optPBE-vdW run on trigonal Zn3Se2Te in P3m1 finished: heat of formation = -0.61 eV/atom